When ZnPt₂Ni [I4/mmm, No. 139] is calculated with PBE, the magnetic moment per atom is 0.27 μB/atom.